Computed values

Within LAK on r2SCAN geometries, an O atom (bonded to 2 In, 1 Ga and 1 Zn; to 2 In and 1 Ga without the defect; 3.35 Å from the defect) at interstitial H (charge +1; as a hydroxyl; nearest metals Zn at 2.4 Å, Zn at 2.5 Å, In at 2.7 Å, Ga at 2.7 Å and Zn at 2.8 Å) in amorphous InGaZnO4 (cooled at 3 K/ps) (remark: such values missed their lab check; a learned potential made the glass; includes a lasting rearrangement of the glass) is found to have a quadrupole coupling C_Q of ¹⁷O of -2.57 MHz.